At the HISS+SOC level, a two-dimensional crystal of Co$_{2}$AsTe$_{2}$ (bilayer, one layer rotated by 180°, Te directly above Co) shows a theoretical band gap of 0.00 eV.